Calculated properties

We ran HISS on Ta2NbPt3Al6 (Cmmm) (remark: doubtful: the cell and its end members may not have kept one structure) and found that its NbPtAl2–TaPtAl2 mixing energy (P4/mmm endmembers as reference) is 0.675 meV atom⁻¹.